Computed values

crystal & space group & case & theory & static dielectric constant used in AMSET & effective polar phonon energy [meV] \\
\hline
chalcopyrite BeGeAs2 & - & - & phonons at Γ and the response to a field (r2SCAN) & 12.2 & 34 \\
CdAlBiTe & R3m & temperature: 900, bands: hse06, carriers: electrons, doping: 19 & phonons at Γ and the response to a field (r2SCAN+rVV10) & 13.9 & 23 \\
chalcopyrite LiInSe2 & I-42d & - & phonons at Γ and the response to a field (r2SCAN) & 8.3 & 28 \\
triclinic Cu2ZnGeTeS3 & P1, No. 1 & temperature: 600, bands: hse06, carriers: electrons, doping: 19 & phonons at Γ and the response to a field (r2SCAN) & 12.2 & 34 \\
Zn4TeSe3 & R3m & - & phonons at Γ and the response to a field (r2SCAN+rVV10) & 9.8 & 29 \\
rhombohedral ZnGaAsS & R3m, No. 160 & - & phonons at Γ and the response to a field (r2SCAN) & 11.0 & 38 \\
triclinic Sc4Al4O11 & P1, No. 1 & - & phonons at Γ and the response to a field (r2SCAN) & 19.3 & 79 \\
sulvanite-type Cu3VSe4 & - & - & phonons at Γ and the response to a field (r2SCAN+rVV10) & 8.4 & 24 \\
rhombohedral NaBiTe2 & R-3m, No. 166 & - & phonons at Γ and the response to a field (r2SCAN+rVV10) & 42.0 & 18 \\
Zn2Sn2Sb3P & C2 & temperature: 600, carriers: electrons, doping: 19 & phonons at Γ and the response to a field (r2SCAN+rVV10) & 17.6 & 26 \\
cristobalite-like GeSe2 & I-42d & - & phonons at Γ and the response to a field (r2SCAN+rVV10) & 9.8 & 21 \\
orthorhombic SrCaSn & Pnma, No. 62 & - & phonons at Γ and the response to a field (r2SCAN) & 23.0 & 17 \\
monoclinic PbCu2O2 & C2/c, No. 15 & - & phonons at Γ and the response to a field (r2SCAN) & 16.6 & 22 \\
tetragonal Bi2CdO2Se2 & P-4m2, No. 115 & temperature: 900, bands: hse06, carriers: electrons, doping: 19 & phonons at Γ and the response to a field (r2SCAN+rVV10) & 111.6 & 28 \\
β-CdP2 & P4_32_12, No. 96 & - & phonons at Γ and the response to a field (r2SCAN+rVV10) & 10.6 & 24 \\
orthorhombic Bi4Se3S3 & Pmc2_1, No. 26 & - & phonons at Γ and the response to a field (r2SCAN+rVV10) & 72.7 & 21 \\
rhombohedral LiGe3SbTe5 & R3m, No. 160 & - & phonons at Γ and the response to a field (r2SCAN+rVV10) & 191.9 & 21 \\
orthorhombic NbI2Br2 & Immm, No. 71 & temperature: 900, carriers: holes, doping: 19 & phonons at Γ and the response to a field (r2SCAN+rVV10) & 8.7 & 20 \\
Ag2BeGeSe4 & I-4 & - & phonons at Γ and the response to a field (r2SCAN) & 10.7 & 23 \\
tetragonal Hg2Cd2ZnTe5 & I-4m2, No. 119 & - & phonons at Γ and the response to a field (r2SCAN+rVV10) & 14.7 & 15 \\
rhombohedral Mg4GeSi & R-3m, No. 166 & - & phonons at Γ and the response to a field (r2SCAN+rVV10) & 19.4 & 38 \\
Ge8Se7S & P-1 & - & phonons at Γ and the response to a field (r2SCAN+rVV10) & 18.9 & 26 \\
tetragonal BaO2 & I4/mmm, No. 139 & - & phonons at Γ and the response to a field (r2SCAN) & 14.0 & 43 \\
trigonal AlSiCN & P3m1, No. 156 & - & phonons at Γ and the response to a field (r2SCAN+rVV10) & 9.4 & 115 \\
orthorhombic BiCuTe2 & Pnma, No. 62 & temperature: 600, carriers: electrons, doping: 19 & phonons at Γ and the response to a field (r2SCAN+rVV10) & 34.9 & 11 \\
triclinic Sr4ZrN4 & P-1, No. 2 & - & phonons at Γ and the response to a field (r2SCAN) & 16.2 & 47 \\
tetragonal Cu2MgSnTe4 & I-42m, No. 121 & temperature: 900, bands: hse06, carriers: electrons, doping: 19 & phonons at Γ and the response to a field (r2SCAN+rVV10) & 13.5 & 24 \\
tetragonal Ca4Bi2O & I4/mmm, No. 139 & - & phonons at Γ and the response to a field (r2SCAN) & 32.3 & 25 \\
monoclinic Cd3Se2S & Cc, No. 9 & - & phonons at Γ and the response to a field (r2SCAN+rVV10) & 9.6 & 29 \\
CsInI2 & P21/c & - & phonons at Γ and the response to a field (r2SCAN+rVV10) & 12.4 & 10 \\
tetragonal Li2HgGeO4 & I-42m, No. 121 & - & phonons at Γ and the response to a field (r2SCAN+rVV10) & 11.1 & 41 \\
rhombohedral Ba3(AsO4)2 & R-3m, No. 166 & - & phonons at Γ and the response to a field (r2SCAN) & 18.5 & 34 \\